First-principles data

According to hybrid DFT (HSE06), an O vacancy in the interfacial region of orthorhombic HfO2(100) on amorphous SiO2 (at a depth of 1.8 Å inside the orthorhombic HfO2, measured from interface 2, with 3 Hf nearest neighbours) (remark: one site in one model; not converged with the cell's size; this method missed its lab check) has a transition level above valence band of amorphous SiO2 (+1/0) of 4.45 eV, a transition level below conduction band of amorphous SiO2 (+1/0) of 3.02 eV, a transition level above valence band of orthorhombic HfO2 (0/-2) of 5.13 eV, a transition level below conduction band of orthorhombic HfO2 (0/-2) of 0.90 eV, a transition level above valence band of amorphous SiO2 (0/-2) of 5.54 eV and a transition level below conduction band of amorphous SiO2 (0/-2) of 1.93 eV.
At the hybrid DFT (HSE06) level, interstitial O near the amorphous-SiO2-on-amorphous-InGaZnO4 interface (model 2) (layer: amorphous SiO2, distance from interface 2: 1.1 Å, bonded atoms: 1 In + 1 O (charge +1), 3 In (charge -2)) (remark: one site in one model; a metastable level; the glass itself may hold the carrier; includes a wider rearrangement of the stack; the defect moves or rebonds away from this site; not converged with the cell's size; this method missed its lab check) shows a transition level above valence band of amorphous SiO2 (-1/-2) of 1.70 eV and a transition level below conduction band of amorphous SiO2 (-1/-2) of 5.77 eV.
According to hybrid DFT (HSE06), the Al_Si defect near the polar-face SiO2/4H-SiC interface (1.3 Å into the amorphous SiO2 from interface 2, the C face, (000-1), of 4H-SiC against SiO2, at a site bonded to 1 C + 3 O) (remark: one site in one model; this method missed its lab check) has a transition level above valence band of amorphous SiO2 (0/-1) of 2.65 eV and a transition level below conduction band of amorphous SiO2 (0/-1) of 4.82 eV.
According to hybrid DFT (HSE06), a Ge vacancy near the SiO2/strained Si0.75Ge0.25(110) interface (in-plane lattice parameter of Si) (6.8 angstroms inside the Si0.75Ge0.25 from interface 1, at a site with 1 Ge and 3 Si bonds) (remark: one site in one model; a nearby site is lower; a lower state of another sort isn't counted; this method missed its lab check) has a transition level above valence band of amorphous SiO2 (-1/-2) of 4.35 eV and a transition level below conduction band of amorphous SiO2 (-1/-2) of 3.12 eV.
At the hybrid DFT (HSE06) level, interstitial H near the interface of SiO2 on Si0.5Ge0.5(001) strained to Si (0.6 Å into the amorphous SiO2 from interface 1, bonded to 1 Si at charge +1, bonded to 1 Si at charge -1) (remark: one site in one model; includes a wider rearrangement of the stack; its rebonding leaves an atom further out short of a bond; this method missed its lab check) shows a transition level above valence band of amorphous SiO2 (0/-1) of 4.72 eV and a transition level below conduction band of amorphous SiO2 (0/-1) of 2.75 eV.
According to hybrid DFT (HSE06), interstitial C near the interface of SiO2 on Si3N4 (1.3 Å into the amorphous SiO2 from interface 2, bonded to 1 N + 1 O + 1 Si at charge +2, bonded to 1 O + 2 Si at charge -2) (remark: one site in one model; one charge is only metastable; the defect moves or rebonds away from this site; its depth differs with its charge; this method missed its lab check) has a transition level above valence band of amorphous SiO2 (+1/0) of 1.75 eV and a transition level below conduction band of amorphous SiO2 (+1/0) of 5.72 eV.
According to hybrid DFT (HSE06), interstitial H near SiO2-covered polar faces of GaN (1.5 Å into the amorphous SiO2 from interface 1, the Ga face, (0001), of GaN against SiO2, bonded to 1 O at charge +1, bonded to 1 Ga at charge -1) (remark: one site in one model; a metastable level; the H stays a proton, with its electrons on the stack's own atoms; this method missed its lab check) has a transition level above valence band of amorphous SiO2 (0/-1) of 3.16 eV and a transition level below conduction band of amorphous SiO2 (0/-1) of 4.31 eV.